First-principles data

crystal	symmetry	case	method	remark	activation energy for diffusion with a frozen-in vacancy concentration [eV]
WC	P-6m2	Ir migration by the vacancy mechanism, on C's site, paired with a vacancy of C	r2SCAN	this method missed its lab check	2.79
Al3Ru2	I4/mmm, #139	vacancy-mediated lanthanum diffusion, occupying the Ru lattice site, associated with a missing Ru atom	PBEsol on r2SCAN geometries	the same calculation in r2SCAN missed its lab check	2.38
Pd2Si	P-62m, #189	vacancy-mediated iron diffusion, occupying the Pd lattice site, associated with a missing Pd atom	RPBE on r2SCAN geometries	the same calculation in r2SCAN missed its lab check; a lower path may be missing	0.80
AlRu	Pm-3m, #221	vacancy-mediated molybdenum diffusion, from substitutional Mo on the Ru sublattice plus an Ru vacancy, the most stable pair having Mo on an Al site	RPBE on r2SCAN geometries	the same calculation in r2SCAN missed its lab check; an upper bound	2.03
AlRh	Pm-3m, #221	vacancy-mediated titanium diffusion, occupying the Al lattice site, associated with a missing Al atom	optB86b-vdW on r2SCAN geometries	the same calculation in r2SCAN missed its lab check	2.61
AlSc	Pm-3m, #221	vacancy-mediated gold diffusion, occupying the Sc lattice site, associated with a missing Sc atom	optB86b-vdW on r2SCAN geometries	the same calculation in r2SCAN missed its lab check; the whole cell distorts, so it may depend on the cell's size; an upper bound	1.06
ZrSi2	Cmcm, #63	vacancy-mediated rhodium diffusion, Si-site substitution with a V_Si partner, c < a < b setting	RPBE on r2SCAN geometries	the same calculation in r2SCAN missed its lab check	1.55
OsAl	Pm-3m	Ta migration by the vacancy mechanism, on Al's site, paired with a vacancy of Al	optB86b-vdW on r2SCAN geometries	the same calculation in r2SCAN missed its lab check	4.74
HfC	Fm-3m, #225	vacancy-mediated sodium diffusion, occupying the Hf lattice site, associated with a missing Hf atom	r2SCAN	this method missed its lab check; a lower path may be missing	2.79
RuTi	Pm-3m	Ni migration by the vacancy mechanism, on Ru's site, paired with a vacancy of Ru	r2SCAN	this method missed its lab check; an upper bound	4.07
ZrC	Fm-3m, #225	vacancy-mediated gold diffusion, occupying the Zr lattice site, associated with a missing Zr atom	PBEsol on r2SCAN geometries	the same calculation in r2SCAN missed its lab check; an upper bound; a lower path may be missing	1.81
Nb4N3	I4/mmm, #139	vacancy-mediated molybdenum diffusion, occupying the Nb lattice site, associated with a missing Nb atom	RPBE on r2SCAN geometries	the same calculation in r2SCAN missed its lab check	3.39
Al3Ni2	P-3m1, #164	vacancy-mediated silver diffusion, occupying the Ni lattice site, associated with a missing Ni atom	optB86b-vdW on r2SCAN geometries	the same calculation in r2SCAN missed its lab check; the whole cell distorts, so it may depend on the cell's size; an upper bound	2.51
TiSi	Pnma	Mn migration by the vacancy mechanism, on Ti's site, paired with a vacancy of Ti, axes b < c < a	RPBE on r2SCAN geometries	the same calculation in r2SCAN missed its lab check	2.74
Al2Au	Fm-3m, #225	vacancy-mediated manganese diffusion, occupying the Al lattice site, associated with a missing Al atom	r2SCAN	this method missed its lab check	1.05
Ti2AlN	P63/mmc	Zn migration by the vacancy mechanism, on Al's site, paired with a vacancy of Al	PBEsol on r2SCAN geometries	the same calculation in r2SCAN missed its lab check	0.79
Ti3SiC2	P63/mmc, #194	vacancy-mediated gallium diffusion, occupying the Si lattice site, associated with a missing Si atom	PBEsol on r2SCAN geometries	the same calculation in r2SCAN missed its lab check	0.91
Mo3Al	Pm-3n	Os migration by the vacancy mechanism, on Mo's site, paired with a vacancy of Mo	r2SCAN	this method missed its lab check; an upper bound	3.16
Nb2N	P-31m	K migration by the vacancy mechanism, on Nb's site, paired with a vacancy of Nb	RPBE on r2SCAN geometries	the same calculation in r2SCAN missed its lab check	2.79
NbC	Fm-3m	Os migration by the vacancy mechanism, on C's site, paired with a vacancy of C	RPBE on r2SCAN geometries	the same calculation in r2SCAN missed its lab check; the ideal crystal is unstable in this method	2.06
NbSi2	P6222, #180	vacancy-mediated silver diffusion, occupying the Si lattice site, associated with a missing Si atom	optB86b-vdW on r2SCAN geometries	the same calculation in r2SCAN missed its lab check	0.68
V2N	P-31m, #162	vacancy-mediated titanium diffusion, occupying the V lattice site, associated with a missing V atom	r2SCAN	this method missed its lab check; a lower path may be missing	2.54
MoP	P-6m2, #187	vacancy-mediated lithium diffusion, occupying the Mo lattice site, associated with a missing Mo atom	r2SCAN	this method missed its lab check; a structure wasn't relaxed in its final electronic state; a saddle isn't fully relaxed	3.72
IrO2	P42/mnm, #136	vacancy-mediated beryllium diffusion, occupying the Ir lattice site, associated with a missing Ir atom	RPBE on r2SCAN geometries	the same calculation in r2SCAN missed its lab check; a structure wasn't relaxed in its final electronic state; a lower path may be missing	3.20
Mo3Si	Pm-3n, #223	vacancy-mediated chromium diffusion, occupying the Mo lattice site, associated with a missing Mo atom	r2SCAN	this method missed its lab check	2.65
TaB2	P6/mmm, #191	vacancy-mediated antimony diffusion, occupying the Ta lattice site, associated with a missing Ta atom	PBEsol on r2SCAN geometries	the same calculation in r2SCAN missed its lab check	5.39
Ti2CN	I41/amd, #141	vacancy-mediated hafnium diffusion, ordered alloy, substitutional on the Ti site, paired with a Ti vacancy	r2SCAN	this method missed its lab check	4.52
NbB2	P6/mmm, #191	vacancy-mediated zirconium diffusion, occupying the Nb lattice site, associated with a missing Nb atom	optB86b-vdW on r2SCAN geometries	the same calculation in r2SCAN missed its lab check	6.06
NiSi2	Fm-3m	Sc migration by the vacancy mechanism, starting from Sc on Ni's site and a vacancy of Ni, whose lowest pair has Sc moved to Si's site	optB86b-vdW on r2SCAN geometries	the same calculation in r2SCAN missed its lab check; an upper bound	1.30
RuSi	Pm-3m, #221	vacancy-mediated cadmium diffusion, occupying the Si lattice site, associated with a missing Si atom	r2SCAN	this method missed its lab check; may not be converged with the cell's size	2.47
TaC	Fm-3m	Cd migration by the vacancy mechanism, on Ta's site, paired with a vacancy of Ta	RPBE on r2SCAN geometries	the same calculation in r2SCAN missed its lab check; an upper bound	5.02
IrAl	Pm-3m	La migration by the vacancy mechanism, on Al's site, paired with a vacancy of Al	RPBE on r2SCAN geometries	the same calculation in r2SCAN missed its lab check; an upper bound	1.72